crystal & space group & case & theory & remark & result \\
\hline
CdIn$_2$SnAs$_4$ & I$\bar{4}$2m, no. 121 & temperature: 300, mass of: Sn, mass: 72.6 & Boltzmann equation in r2SCAN+rVV10, with Sn's mass set to 72.6 & without scattering by electrons & b-direction κ$_{ph}$ at 300 K from the Peierls–Boltzmann equation at the r²SCAN level, with one element assigned a different atomic mass 11.10 W m-1 K-1; phonon thermal conductivity in the c direction at 300 K from the BTE with r2SCAN force constants and one element assigned a different mass 10.58 W m-1 K-1 \\
La2Sc2Ga2O & I4/mmm & temperature: 300, mass of: La, mass: 87.6 & Boltzmann equation in r2SCAN, with La's mass set to 87.6 & without scattering by electrons; metallic, and in good metals electrons carry most of the heat; the lattice part leaves out scattering by electrons, so may be too high & b-direction κ$_{ph}$ at 300 K from the Peierls–Boltzmann equation at the r²SCAN level, with one element assigned a different atomic mass 10.58 W m-1 K-1; phonon thermal conductivity in the c direction at 300 K from the BTE with r2SCAN force constants and one element assigned a different mass 2.96 W m-1 K-1 \\
stannite Cu2HgGeTe4 & I-42m & temperature: 300, grain: 20, mass of: Hg, mass: 9.0 & Boltzmann equation in r2SCAN+rVV10, with Hg's mass set to 9 & without scattering by electrons & b-direction κ$_{ph}$ at 300 K from the Peierls–Boltzmann equation at the r²SCAN level, with one element assigned a different atomic mass 6.19 W m-1 K-1; phonon thermal conductivity in the c direction at 300 K from the BTE with r2SCAN force constants and one element assigned a different mass 4.76 W m-1 K-1; mean LTC at 300 K and 20 nm grain size from BTE calculations with the r2SCAN meta-GGA after changing one element's atomic mass 1.66 W m-1 K-1 \\
YCrB4 & Pbam & temperature: 300, mass of: B, mass: 70.0 & Boltzmann equation in r2SCAN, with B's mass set to 70 & without scattering by electrons or spins & b-direction κ$_{ph}$ at 300 K from the Peierls–Boltzmann equation at the r²SCAN level, with one element assigned a different atomic mass 20.74 W m-1 K-1; phonon thermal conductivity in the c direction at 300 K from the BTE with r2SCAN force constants and one element assigned a different mass 20.12 W m-1 K-1 \\
CdGa4Bi4S & R3m & temperature: 300, mass of: Ga, mass: 209.0 & Boltzmann equation in r2SCAN+rVV10, with Ga's mass set to 209 & without scattering by electrons; metallic, and in good metals electrons carry most of the heat; the lattice part leaves out scattering by electrons, so may be too high & b-direction κ$_{ph}$ at 300 K from the Peierls–Boltzmann equation at the r²SCAN level, with one element assigned a different atomic mass 5.97 W m-1 K-1; phonon thermal conductivity in the c direction at 300 K from the BTE with r2SCAN force constants and one element assigned a different mass 3.28 W m-1 K-1 \\
HgSnAs$_2$ & I$\bar{4}$2d, no. 122 & temperature: 300, grain: 20, mass of: Hg, mass: 112.4 & Boltzmann equation in r2SCAN+rVV10, with Hg's mass set to 112.4 & without scattering by electrons & b-direction κ$_{ph}$ at 300 K from the Peierls–Boltzmann equation at the r²SCAN level, with one element assigned a different atomic mass 1.59 W m-1 K-1; phonon thermal conductivity in the c direction at 300 K from the BTE with r2SCAN force constants and one element assigned a different mass 1.48 W m-1 K-1; mean LTC at 300 K and 20 nm grain size from BTE calculations with the r2SCAN meta-GGA after changing one element's atomic mass 0.81 W m-1 K-1 \\
ZnMnGa4S8 & P-4 & temperature: 300, mass of: S, mass: 79.0 & Boltzmann equation in r2SCAN+rVV10, with S's mass set to 79 & without scattering by spins & b-direction κ$_{ph}$ at 300 K from the Peierls–Boltzmann equation at the r²SCAN level, with one element assigned a different atomic mass 7.34 W m-1 K-1; phonon thermal conductivity in the c direction at 300 K from the BTE with r2SCAN force constants and one element assigned a different mass 10.16 W m-1 K-1 \\
Mg2GaCr3S8 & R-3m & temperature: 300, mass of: Ga, mass: 27.0 & Boltzmann equation in r2SCAN, with Ga's mass set to 27 & without scattering by spins & b-direction κ$_{ph}$ at 300 K from the Peierls–Boltzmann equation at the r²SCAN level, with one element assigned a different atomic mass 15.21 W m-1 K-1; phonon thermal conductivity in the c direction at 300 K from the BTE with r2SCAN force constants and one element assigned a different mass 12.88 W m-1 K-1 \\
In$_2$PbTe & I$\bar{4}$2d, no. 122 & temperature: 300, mass of: Pb, mass: 118.7 & Boltzmann equation in r2SCAN+rVV10, with Pb's mass set to 118.7 & without scattering by electrons; metallic, and in good metals electrons carry most of the heat; the lattice part leaves out scattering by electrons, so may be too high & b-direction κ$_{ph}$ at 300 K from the Peierls–Boltzmann equation at the r²SCAN level, with one element assigned a different atomic mass 1.42 W m-1 K-1; phonon thermal conductivity in the c direction at 300 K from the BTE with r2SCAN force constants and one element assigned a different mass 1.30 W m-1 K-1 \\
Y$_2$SiTe & R$\bar{3}$m, no. 166 & temperature: 300, mass of: Si, mass: 69.7 & Boltzmann equation in r2SCAN, with Si's mass set to 69.7 & without scattering by electrons; metallic, and in good metals electrons carry most of the heat; the lattice part leaves out scattering by electrons, so may be too high & b-direction κ$_{ph}$ at 300 K from the Peierls–Boltzmann equation at the r²SCAN level, with one element assigned a different atomic mass 12.87 W m-1 K-1; phonon thermal conductivity in the c direction at 300 K from the BTE with r2SCAN force constants and one element assigned a different mass 13.19 W m-1 K-1 \\
spinel cobalt chromite & - & temperature: 300, mass of: Cr, mass: 27.0 & Boltzmann equation in r2SCAN, with Cr's mass set to 27 & without scattering by spins & b-direction κ$_{ph}$ at 300 K from the Peierls–Boltzmann equation at the r²SCAN level, with one element assigned a different atomic mass 47.47 W m-1 K-1; phonon thermal conductivity in the c direction at 300 K from the BTE with r2SCAN force constants and one element assigned a different mass 47.47 W m-1 K-1 \\